Zn2MgS2Se (space group I-4m2, No. 119) by PBEsol -> lattice parameter a 3.922 Å, unit cell dimension c 16.67 Å, crystallographic density D_x 3.861 g/cm³, average nearest-neighbor distance ⟨d_NN⟩ 2.375 Å